First-principles data

Q: What does harmonic transition-state theory on rev-vdW-DF2 give for the reaction (EtCp)* + O* → cyclo[C(CH2CH2)CHCHCHCH]* + OH* on Mo(110) (remark: this method missed its lab check on barriers)?
A: The log₁₀(k_1/s⁻¹), forward step, per site with θ = 1 for each adsorbed reactant, T = 200 °C is -0.6, the log₁₀(k_1/s⁻¹), forward step, per site with θ = 1 for each adsorbed reactant, T = 300 °C is 1.6, the log₁₀(k_1/s⁻¹), forward step, per site with θ = 1 for each adsorbed reactant, T = 400 °C is 3.2 and the base-10 logarithm of the per-site reverse rate constant in s⁻¹ at 300 °C and unit coverages is 7.1.

Task: estimate the harmonic transition-state theory on RPBE//rev-vdW-DF2 result for the reaction Ru(EtCp)(dmpd)* → Ru(cyclo[C(CHCH3)CHCHCHCH])(dmpd)* + H* on Ru(10-11) (dmpd: 2,4-dimethylpentadienyl) (remark: the reactant is unbound in this method, so this means little).
Answer: log10 k_f(200 °C) in s⁻¹ 10.9, log10 k_f(300 °C) in s⁻¹ 11.2 and log10 k_f(400 °C) in s⁻¹ 11.5